crystal  symmetry  system  functional  remark  result  expt.
IrY3O  Cmcm  -  DFT-HSE06  -  DOS near EF (about ±0.2 eV) 0.412 states/eV per atom  -
AlCu2Co2  I4/mmm  -  PBEsol+DMFT  -  maximum PM-phase persistent d-shell moment 0.479 μB; maximum short-time (τ = 0) d-shell moment 1.421 μB; quasiparticle mass enhancement 1.908  -
TlGeF2Br  P21/m  sheet, 2 layers  HISS+SOC  doubtful: the cell may not be fully relaxed  calculated Eg 3.7 eV  -
lithium iodide  Fm-3m  (110) surface, film 4.2 angstroms in thickness  sX-LDA  -  calculated minimum direct band gap 4.377 eV  bulk LiI (NaCl structure, Fm-3m): band gap = 6.1 eV
CeTeCl  P4/nmm  (001) surface, film 8.1 angstroms in thickness  DFT-PBEsol  -  workfunction 4.8 eV  -
VZr2N2  C2/m  (001) surface, film 11.0 angstroms in thickness  DFT-r2SCAN  -  DOS near EF (about ±0.2 eV) 0.477 states/eV per atom; spin polarization near EF 34.19 %  -
MgCa3Sr  Pm-3m  Li_Mg defect, substituted fraction x = 1/6  r2SCAN+rVV10  -  ΔE_sub 0.2 eV  -
InGaSSe  C2/m  neutral O interstitial, 24-atom cell, from the pure elements  rVV10  -  E_form -1.2 eV  -
In2NAs  Pmc21  neutral Vac_In defect (site 2 of 2), cell size N_atoms = 32  r2SCAN+SOC  -  DOS near EF (about ±0.4 eV) 0.227 states/eV per atom  -
TaHf4VC6  P1  -  DFT-HSE06  -  DOS near EF (about ±0.4 eV) 0.239 states/eV per atom  -
Ga5Mn2  P4/mbm  -  DFT (LDA)  -  calculated Eg 0.0 eV  -
Ga2Al2HgSb4Te  Pm  -  ωB97X  -  calculated Eg 4.9 eV  -
YNiB4  I4/mmm  -  DFT-HSE06  -  DOS near EF (about ±0.4 eV) 0.210 states/eV per atom  -
TlPbCsCl6  P312  -  DFT-PBEsol  -  electron band mass 1.62 m_e  -
InGaB2As4  P1  -  PBE0-1/3  -  calculated largest eigenvalue gap in the neighborhood of the Fermi level 1.940 eV; calculated ε(lowest unoccupied) − ε(highest occupied) 1.940 eV  -
Zr3Ag5  P4/mmm  (110) surface, 11.8 Å film  HISS  doubtful: it includes the strain energy of another functional's geometry  E_surf 1.3 J/m2  -
Ca6Pd5Ag  -  (010) film, about 15 Å thick ({110} on the underlying cubic axes), with La for the outermost Ca  DFT-PBEsol  -  mean nearest-neighbour (NN) spacing 2.946 Å; thickness excluding van der Waals radii 12.90 Å; nearest-neighbour distance from a substitution site to the rest of the slab 2.890 Å  -
TiTlCs2Cl6  R-3  neutral Vac_Cs defect, cell size N_atoms = 30  r2SCAN50  doubtful  calculated largest eigenvalue gap in the neighborhood of the Fermi level 3.551 eV  -
CdAs2  I4122  Br substituting for As, 1 in 16  DFT-PBEsol  -  ΔE_sub 0.6 eV  -
Cu2Ag3Co  C2/m  -  HSE12  -  DOS near EF (about ±0.2 eV) 0.217 states/eV per atom; spin polarization near EF -5.02 %; largest atomic spin magnetic moment 1.988 μB  -
RuCs2F2I2Br2  Fmmm  -  DFT-HSE06  -  ΔEf -1.6 eV atom⁻¹  -
tetragonal AgCsCl2  -  neutral Vac_Ag defect, cell size N_atoms = 32  DFT-r2SCAN  doubtful: the moment doesn't fit the electron count, so bands are partly filled on this k-mesh  total magnetization of the cell 0.501 μB; largest atomic spin magnetic moment 0.067 μB  -
LuYLa2O6  P21/c  neutral Vac_Y defect, cell size N_atoms = 40  DFT-PBEsol  -  calculated largest eigenvalue gap in the neighborhood of the Fermi level 4.074 eV; calculated ε(lowest unoccupied) − ε(highest occupied) 0.000 eV  -
scandium orthoaluminate perovskite  -  Se_O defect (site 2 of 2), substituted fraction x = 1/24  DFT-HSE06  -  a 5.316 Å; unit-cell parameter b 7.307 Å; lattice constant c 5.017 Å; average distance from the impurity site to the 4 nearest atoms 2.375 Å; volume change per atom 5.314 %  -
Co6FeMn5  Cmmm  (010) surface, film 17.9 angstroms in thickness  DFT-PBEsol  -  workfunction 4.8 eV  -
Al2Ga2AsSb3  P1  neutral Vac_Al defect (next to 2 As and 2 Sb), cell size N_atoms = 32  DFT-r2SCAN  -  avg. 1NN radial relaxation around the defect (+ outward, − inward) -0.173 Å; maximum displacement of a host atom from its unrelaxed position 0.322 Å  -
RuIn3  Pnma  (100) surface, 3.6 Å film  HISS  doubtful  DOS near EF (about ±0.2 eV) 0.275 states/eV per atom  -
Y2Ga3Al3  R-3m  (0001) surface, 9.3 Å film  DFT-PBEsol  doubtful  DOS near EF (about ±0.2 eV) 0.629 states/eV per atom  -
double perovskite TaAlCa2O6  -  (010) surface, film 5.4 angstroms in thickness  DFT-r2SCAN  -  E_surf 1.4 J/m2  -
AlTl2NaF6  Fm-3m  (110) surface, film 8.8 angstroms in thickness  HSEsol+SOC  -  ionization potential 7.5 eV  -
In6NPSb4  Pmm2  neutral In vacancy (next to 1 N), 24-atom cell, from the pure elements  DFT-HSE06  doubtful: it includes the strain energy of another functional's geometry  E_form 3.4 eV  -
Al2Ti  I41/amd  Mg_Ti defect, Mg doping level: 5%  DFT-r2SCAN  -  DOS near EF (about ±0.4 eV) 0.415 states/eV per atom  -